First-principles data

Within optB88-vdW//rev-vdW-DF2, OH on the (111) surface of rhodium precovered with 11.9 oxygen atoms per nm² (1.01 nm² surface supercell) (remark: the same calculation in rev-vdW-DF2 missed its lab check on clean surfaces) is found to have a formation energy ΔE_f with respect to gaseous H2O and H2 of 0.76 eV and a change in adsorption energy relative to the clean surface (positive = weaker binding) of 0.81 eV. CH3NC(CH3)NCHO adsorbed on Cu(111) was studied in optB88-vdW//rev-vdW-DF2 (remark: the same calculation in rev-vdW-DF2 missed its lab check), where its E_f (vs. CH4(g), NH3(g), H2O(g), H2(g)) equals 4.17 eV.